1. otherwise H-covered Ge(110), reaction GeH3SiH3(g) → GeH3* + SiH3* (dissociative adsorption) at two bonded surface atoms (bare Ge and bare Ge), 1.36 nm² cell: r²SCAN+rVV10 (remark: not checked against measurements; other bonds change too; the product isn't quite the equation's) energy of reaction, from isolated reactants to product -0.49 eV
2. reaction Al(EtCp)I2* → Al(EtCp)I* + I* on Al-terminated Ni2Al3(10-11): optB88-vdW//rev-vdW-DF2 (remark: this method puts whole depositions too far uphill; an adsorbate's ring lies on the surface, and has nearly left its metal) surface reaction energy ΔE, each adsorbate in its own cell -0.22 eV
3. reaction HfH(NH2)CpCl* → HfH(NH2)(Cp)* + Cl* on Hf/N-terminated HfN(100): optB88-vdW//rev-vdW-DF2 (remark: this method puts whole depositions too far uphill) surface reaction energy ΔE, each adsorbate in its own cell 0.27 eV
4. amorphous La2Hf2O7, reaction Hf-O + H2 → Hf-H + H-O of one molecule with one Hf-O bond, lowest found in a search over such bonds: PBE0-D3(BJ) on r²SCAN+rVV10 geometries (remark: the same calculation in r2SCAN+rVV10 missed its lab check on reaction energies; a learned potential made the glass; the search is unsure in glasses with a metal; the energy may include a settling of the glass) ΔE$_r$ with respect to the isolated gas molecule and the empty glass host (exothermic if < 0) -0.19 eV
5. AlN(10-10), with one OH on each top Al and one H on each top N, reaction O-H* + WF6 → O-WF5* + HF (first ligand exchange), 0.93 nm² cell: rev-vdW-DF2//r²SCAN+rVV10 (remark: not checked against measurements) reaction energy from separated reactants to separated products -0.36 eV, reaction energy to the adsorbed product state, referenced to the separated reactants, before desorption -1.02 eV, E$_{des}$ of the gaseous product 0.66 eV
6. non-crystalline ZnSnO$_3$, reaction Sn-O + H2O → Sn-OH + H-O of one molecule with one Sn-O bond, at one 2.13 Å bond picked as typical, with the attacked Sn bonded to 6 O, and the leaving O to 1 Zn and 2 Sn at angles of 102° and 134° to the bond: r²SCAN+rVV10 (remark: this method missed its lab check on reaction energies; a learned potential made the glass; other bonds change too; the search is unsure in glasses with a metal; the molecule falls apart with no barrier; the attacked bond doesn't fully break) ΔE$_r$ with respect to the isolated gas molecule and the empty glass host (exothermic if < 0) 1.12 eV
7. CH$_3$CH(ads) → CH$_3$C(ads) + H(ads) on the Rh(100) surface: RPBE//rev-vdW-DF2 (remark: not checked against measurements) surface reaction energy ΔE, each adsorbate in its own cell -0.74 eV
8. Ni(CH$_2$CHCH$_2$)$_2$* + O* → Ni(CH$_2$CHCH$_2$)* + CH$_2$CHCH$_2$O* step on the (111) surface of Ni: r²SCAN+rVV10//rev-vdW-DF2 (remark: this method puts whole depositions too far uphill) surface reaction energy ΔE, each adsorbate in its own cell 0.48 eV
9. clean monoclinic ZrO$_2$($\bar{1}$11) surface, etch step F2(g) → F (on 1 O and 1 Zr) + F (on 1 Zr), with the surface's Zr-O parted (F2 breaking its F-F bond), 1.33 nm² cell: HSE06-D3(BJ)//r²SCAN+rVV10 (remark: not checked against measurements) ΔE$_{rxn}$ from isolated reactants to product -2.31 eV
10. Mo(PF$_3$)$_3$* → Mo(PF$_3$)$_2$* + PF$_3$* on the Mo/N-terminated β-Mo$_2$N(001) surface: r²SCAN+rVV10//rev-vdW-DF2 (remark: this method puts whole depositions too far uphill) surface reaction energy ΔE, each adsorbate in its own cell -0.21 eV
11. reaction Ni(tmeda)Cl* + Al(CH3)3Cl* → Ni(tmeda)(CH3)Cl* + Al(CH3)2Cl* on Al-terminated NiAl(100), tmeda: tetramethylethylenediamine: rev-vdW-DF2 (remark: this method puts whole depositions too far uphill; a bond is so stretched that an adsorbate may be little more than its pieces) surface reaction energy ΔE, each adsorbate in its own cell 0.58 eV
12. the reaction CH3CH2I* → CH2CH2I* + H* on Mo(110) precovered with 10.7 CO per nm², 1.12 nm² cell: RPBE//rev-vdW-DF2 (remark: not checked against measurements) surface reaction energy ΔE, each adsorbate in its own cell 1.86 eV